Simulation summary

AcBrMoO4 (No. 12) | r²SCAN+SOC | valence spin splitting 0.00 meV | valence spin splitting coefficient α 0.00 eV Å | conduction spin splitting 0.00 meV | conduction spin splitting coefficient α 0.00 eV Å
CsCl-type SSr | r²SCAN+SOC | valence spin splitting 0.00 meV | valence spin splitting coefficient α 0.00 eV Å | conduction spin splitting 0.00 meV | conduction spin splitting coefficient α 0.00 eV Å
Li6Nb2O7 (No. 2) | r²SCAN+SOC | valence spin splitting 0.00 meV | valence spin splitting coefficient α 0.00 eV Å | conduction spin splitting 0.00 meV | conduction spin splitting coefficient α 0.00 eV Å
C6H7BrO4 (No. 4) | r²SCAN+SOC | valence spin splitting 20 meV | conduction spin splitting 1 meV
CsAu2SbSe4 (I222) | r²SCAN+SOC | valence spin splitting 56 meV | valence spin splitting coefficient α 0.31 eV Å | conduction spin splitting 6 meV | conduction spin splitting coefficient α 0.18 eV Å
Ag2Cl6MgRb2 (No. 166) | r²SCAN+SOC | valence spin splitting 0.00 meV | valence spin splitting coefficient α 0.00 eV Å | conduction spin splitting 0.00 meV | conduction spin splitting coefficient α 0.00 eV Å
Br4CaCsRb (No. 107) | r²SCAN+SOC | valence spin splitting 0.00 meV | conduction spin splitting 0.00 meV
PtC10N2H8Br2Cl2 (No. 2) | r²SCAN+SOC | valence spin splitting 0.00 meV | valence spin splitting coefficient α 0.00 eV Å | conduction spin splitting 0.00 meV | conduction spin splitting coefficient α 0.00 eV Å
SrAl2As2 (R-3m) | r²SCAN+SOC | valence spin splitting 0.00 meV | valence spin splitting coefficient α 0.00 eV Å | conduction spin splitting 0.00 meV | conduction spin splitting coefficient α 0.00 eV Å
C11H18Cl3N3O3 (No. 7) | r²SCAN+SOC | valence spin splitting 0.00 meV | conduction spin splitting 0.00 meV
Cs3F9SrZn2 (No. 164) | r²SCAN+SOC | valence spin splitting 0.00 meV | valence spin splitting coefficient α 0.00 eV Å | conduction spin splitting 0.00 meV | conduction spin splitting coefficient α 0.00 eV Å
AlF6La (No. 166) | r²SCAN+SOC | valence spin splitting 0.00 meV | valence spin splitting coefficient α 0.00 eV Å | conduction spin splitting 0.00 meV | conduction spin splitting coefficient α 0.00 eV Å
C11H15BF2 (No. 2) | r²SCAN+SOC | valence spin splitting 0.00 meV | valence spin splitting coefficient α 0.00 eV Å | conduction spin splitting 0.00 meV | conduction spin splitting coefficient α 0.00 eV Å
C12H8Br2S (No. 7) | r²SCAN+SOC | valence spin splitting 0.00 meV | conduction spin splitting 2 meV
Na2CdPtO4 (P2/m) | r²SCAN+SOC | valence spin splitting 0.00 meV | valence spin splitting coefficient α 0.00 eV Å | conduction spin splitting 0.00 meV | conduction spin splitting coefficient α 0.00 eV Å
S6ScY3 (No. 11) | r²SCAN+SOC | valence spin splitting 0.00 meV | valence spin splitting coefficient α 0.00 eV Å | conduction spin splitting 0.00 meV | conduction spin splitting coefficient α 0.00 eV Å
C6H9Cl3O3 (No. 4) | r²SCAN+SOC | valence spin splitting 9 meV | conduction spin splitting 0.00 meV
C5H5N5O2 (No. 2) | r²SCAN+SOC | valence spin splitting 0.00 meV | valence spin splitting coefficient α 0.00 eV Å | conduction spin splitting 0.00 meV | conduction spin splitting coefficient α 0.00 eV Å
HfF4 (C2/c) | r²SCAN+SOC | valence spin splitting 0.00 meV | valence spin splitting coefficient α 0.00 eV Å | conduction spin splitting 0.00 meV | conduction spin splitting coefficient α 0.00 eV Å
C19H16O2 (No. 2) | r²SCAN+SOC | valence spin splitting 0.00 meV | valence spin splitting coefficient α 0.00 eV Å | conduction spin splitting 0.00 meV | conduction spin splitting coefficient α 0.00 eV Å
Ba2CaI2O2 (No. 139) | r²SCAN+SOC | valence spin splitting 0.00 meV | valence spin splitting coefficient α 0.00 eV Å | conduction spin splitting 0.00 meV | conduction spin splitting coefficient α 0.00 eV Å
Tl5AuCl4 (I4/m) | r²SCAN+SOC | valence spin splitting 0.00 meV | valence spin splitting coefficient α 0.00 eV Å | conduction spin splitting 0.00 meV | conduction spin splitting coefficient α 0.00 eV Å
K4Ge9O20 (I41/a) | r²SCAN+SOC | valence spin splitting 0.00 meV | valence spin splitting coefficient α 0.00 eV Å | conduction spin splitting 0.00 meV | conduction spin splitting coefficient α 0.00 eV Å
Al5P3Se3 (Pmm2) | r²SCAN+SOC | valence spin splitting 0.00 meV | conduction spin splitting 0.00 meV